Simulation summary

compound & space group & case & method & surface energy γ [J/m²] \\
\hline
La2Ni16Ga (11-20) surface & R3m & - & r²SCAN & 1.8 \\
Fe8Co2Ga (100) surface & C2/m & - & r²SCAN & 2.3 \\
La2Zr2O7 (lanthanum zirconate) & Fd-3m & (111) surface plane & r²SCAN & 1.1 \\
ordered Mg0.2Zn0.8Se (120) surface & I-4 & - & r²SCAN & 0.4 \\
Ti5Te8 (11-1) surface & C2/m & - & r²SCAN & 0.3 \\
YCu6Ge2 (113) surface & P4/mmm & - & r²SCAN & 1.3 \\
BaAlGe (10-11) surface & P-6m2 & - & r²SCAN & 0.6 \\
La2ZnNiO6 (11-20) surface & R-3 & no spin & r2SCAN+U & 1.3 \\